| formula | space group | method | remark | me* [m_e] |
|---|---|---|---|---|
| AlIn4P5 | I-4m2 | GAM | - | 0.12 |
| In4AlP3Sb2 | Imm2 | r2SCAN | - | 0.06 |
| CdMgSSe | P3m1 | PBEsol | - | 0.16 |
| Sc4Cu4O4SSe3 | P4mm | optB86b-vdW | - | 1.75 |
| Cd3STe4Zn2 | R3m | PBEsol | - | 0.07 |
| P2Rh2Sr | P3221 | HSE06 | - | 0.46 |
| CdSe4TeZn4 | Cm | PBEsol | - | 0.08 |
| MgZn2P2 | P-3m1 | MS2 | - | 0.22 |
| BrCl3LiNa3 | P4/mmm | LDA | - | 0.37 |
| CdHgZn2Se4 | I-4 | r2SCAN+SOC | - | 0.08 |
| Mg2Pb3S3Se2 | R3m | LDA | doubtful: the gap is so narrow that the bands may be inverted | 0.26 |
| Na2RhO2F | P-3m1 | PBEsol | - | 1.36 |
| Mg3S2Te4Zn3 | P1 | PBEsol+U | - | 0.16 |
| LaLiS2 | I41/amd | TPSS | - | 0.76 |
| CsKLi2S2 | P4mm | HSE06 | - | 0.37 |
| Cl2Cs2F4Te | I4/mmm | optB88-vdW | doubtful | 2.07 |